{"compound": "monoclinic Ba4BiAuGa6Se10S6", "space_group": "Pm, monoclinic", "method": "a fit to the RPA's screening (on r²SCAN's bands)", "inverse screening length [Å⁻¹]": 1.16}
{"compound": "orthorhombic zinc silicon nitride", "space_group": "Pna21, orthorhombic", "method": "a fit to the RPA's screening (on r²SCAN's bands)", "inverse screening length [Å⁻¹]": 1.45}
{"compound": "monoclinic ordered Mg0.5Cd0.5GeN2", "space_group": "Pc, monoclinic", "method": "a fit to the RPA's screening (on r²SCAN's bands)", "inverse screening length [Å⁻¹]": 1.39}
{"compound": "T2-MgAl2C2", "space_group": "P-3m1, trigonal", "method": "a fit to the RPA's screening (on r²SCAN's bands)", "inverse screening length [Å⁻¹]": 1.33}
{"compound": "orthorhombic Sr3As4", "space_group": "Fdd2, orthorhombic", "method": "a fit to the RPA's screening (on r²SCAN's bands)", "inverse screening length [Å⁻¹]": 1.18}
{"compound": "Al3SbTe3", "space_group": "R3m", "method": "a fit to the RPA's screening (on r²SCAN's bands)", "inverse screening length [Å⁻¹]": 1.14}
{"compound": "hexagonal aluminum monotelluride", "space_group": "P63/mmc, hexagonal", "method": "a fit to the RPA's screening (on r²SCAN's bands)", "inverse screening length [Å⁻¹]": 1.15}
{"compound": "rhombohedral Pb3MgS4", "space_group": "R-3m, rhombohedral", "method": "a fit to the RPA's screening (on r²SCAN's bands)", "inverse screening length [Å⁻¹]": 1.21}
{"compound": "orthorhombic BeZn2Si3As6", "space_group": "Fdd2, orthorhombic", "method": "a fit to the RPA's screening (on r²SCAN's bands)", "inverse screening length [Å⁻¹]": 1.22}
{"compound": "SbO(PO4)", "space_group": "C2/c", "method": "a fit to the RPA's screening (on r²SCAN's bands)", "inverse screening length [Å⁻¹]": 1.41}
{"compound": "RbTh2(AsO4)3", "space_group": "C2/c", "method": "a fit to the RPA's screening (on r²SCAN's bands)", "inverse screening length [Å⁻¹]": 1.36}
{"compound": "rhombohedral In7AsP6", "space_group": "R3, rhombohedral", "method": "a fit to the RPA's screening (on r²SCAN's bands)", "inverse screening length [Å⁻¹]": 1.18}
{"compound": "triclinic Na3La(O2)3", "space_group": "P1, triclinic", "method": "a fit to the RPA's screening (on r²SCAN's bands)", "inverse screening length [Å⁻¹]": 1.36}
{"compound": "trigonal BaMg2N2", "space_group": "P-3m1, trigonal", "method": "a fit to the RPA's screening (on r²SCAN's bands)", "inverse screening length [Å⁻¹]": 1.28}
{"compound": "orthorhombic SrAg2SiSe4", "space_group": "I222, orthorhombic", "method": "a fit to the RPA's screening (on r²SCAN's bands)", "inverse screening length [Å⁻¹]": 1.24}
{"compound": "triclinic ordered In0.5Ga0.5AlTe3", "space_group": "P1, triclinic", "method": "a fit to the RPA's screening (on r²SCAN's bands)", "inverse screening length [Å⁻¹]": 1.13}
{"compound": "rhombohedral DyTm3O6", "space_group": "R3, rhombohedral", "method": "a fit to the RPA's screening (on r²SCAN's bands)", "inverse screening length [Å⁻¹]": 1.41}
{"compound": "CuAlSi2P4", "space_group": "I-4", "method": "a fit to the RPA's screening (on r²SCAN's bands)", "inverse screening length [Å⁻¹]": 1.27}
{"compound": "monoclinic Mg16Cd7SnSe8S16", "space_group": "Pm, monoclinic", "method": "a fit to the RPA's screening (on r²SCAN's bands)", "inverse screening length [Å⁻¹]": 1.18}
{"compound": "rhombohedral YIn3Se6", "space_group": "R3, rhombohedral", "method": "a fit to the RPA's screening (on r²SCAN's bands)", "inverse screening length [Å⁻¹]": 1.21}
{"compound": "tetragonal K2Ba3Hf2O5ClF5", "space_group": "P4/nmm, tetragonal", "method": "a fit to the RPA's screening (on r²SCAN's bands)", "inverse screening length [Å⁻¹]": 1.36}
{"compound": "tetragonal ordered CdSn0.5Si0.5As2", "space_group": "I-4, tetragonal", "method": "a fit to the RPA's screening (on r²SCAN's bands)", "inverse screening length [Å⁻¹]": 1.18}
{"compound": "orthorhombic ordered Ba0.75Sr0.25Ag2SiS4", "space_group": "F222, orthorhombic", "method": "a fit to the RPA's screening (on r²SCAN's bands)", "inverse screening length [Å⁻¹]": 1.28}
{"compound": "HgZn2Si3As6", "space_group": "C2", "method": "a fit to the RPA's screening (on r²SCAN's bands)", "inverse screening length [Å⁻¹]": 1.20}
{"compound": "InAlWO6", "space_group": "P321", "method": "a fit to the RPA's screening (on r²SCAN's bands)", "inverse screening length [Å⁻¹]": 1.42}
{"compound": "tetragonal ordered Mg0.2Hg0.8S", "space_group": "I-4m2, tetragonal", "method": "a fit to the RPA's screening (on r²SCAN's bands)", "inverse screening length [Å⁻¹]": 1.19}
{"compound": "ZnAlSiN3", "space_group": "I-42d", "method": "a fit to the RPA's screening (on r²SCAN's bands)", "inverse screening length [Å⁻¹]": 1.43}
{"compound": "wurtz-stannite Cu2HgSiS4", "method": "a fit to the RPA's screening (on r²SCAN's bands)", "inverse screening length [Å⁻¹]": 1.29}
{"compound": "triclinic HgC12F23", "space_group": "P-1, triclinic", "method": "a fit to the RPA's screening (on r²SCAN's bands)", "inverse screening length [Å⁻¹]": 1.35}
{"compound": "LiSr3Ca2YMg11N12", "space_group": "Cm", "method": "a fit to the RPA's screening (on r²SCAN's bands)", "inverse screening length [Å⁻¹]": 1.31}
{"compound": "P2O3", "space_group": "P21", "method": "a fit to the RPA's screening (on r²SCAN's bands)", "inverse screening length [Å⁻¹]": 1.30}
{"compound": "orthorhombic RaHfSe3", "space_group": "Pnma, orthorhombic", "method": "a fit to the RPA's screening (on r²SCAN's bands)", "inverse screening length [Å⁻¹]": 1.20}